DFT results

- TiNbC2 (space group R-3m): r²SCAN density of states within about 0.4 eV of the Fermi level 0.304 states/eV per atom